Simulation summary

When RbBaInAs2 (C2/m) is calculated with r2SCAN+rVV10, the magnitude of the Ba quadrupole coupling constant is 77.3 MHz, the maximum barium nuclear quadrupole resonance (NQR) frequency is 38.9 MHz, the main component Vzz of the EFG tensor at In is -5.67 ×10²¹ V/m², the ηQ(In) is 0.16, the magnitude of the In quadrupole coupling constant is 106 MHz and the maximum indium nuclear quadrupole resonance (NQR) frequency is 17.6 MHz.

When the Hf-Rh-In compound HfRhIn (P-62m) is calculated with r2SCAN, the modulus of hydrostatic compression is 150 GPa.

We ran r2SCAN+U on iron titanium tungsten oxide (FeTiWO6) (P42nm) and found that its hole effective mass along [001] is 8.0 m₀.

When Y2CoGe2 (C2/m) is calculated with r2SCAN, the shear modulus G is 62.6 GPa, the elastic modulus (E) is 153 GPa, the lateral contraction ratio ν is 0.22, the density is 6.40 g/cm^3, the modulus of hydrostatic compression is 92.0 GPa and the universal anisotropy factor AU is 0.11.

When zirconium(IV) selenide (P63mc) is calculated with r2SCAN+rVV10, the B/G ratio is 1.68, the P-wave velocity VP is 3.36 km s⁻¹, the transverse sound velocity is 1.94 km s⁻¹, the Debye sound velocity vD is 2.15 km s⁻¹, the characteristic Debye temperature Θ is 216 K and the theoretical minimum κL is 0.46 W m-1 K-1.

When Y3InP (Pnma) is calculated with r2SCAN+rVV10, the magnetization M is 0.17 μB/atom.

We ran r2SCAN on AlInIr2Co2Hf2 (P-4m2) and found that its elastic constant C11 is 320 GPa, its elastic constant C12 is 97.2 GPa, its elastic constant C13 is 152 GPa, its elastic constant C33 is 268 GPa, its elastic constant C44 is 111 GPa and its elastic constant C66 is 62.3 GPa.

We ran r2SCAN+U on Sr2YCu2FeO7 (Ima2) and found that its b-axis hole effective mass is 0.34 m₀ and its hole effective mass along [001] is 0.49 m₀.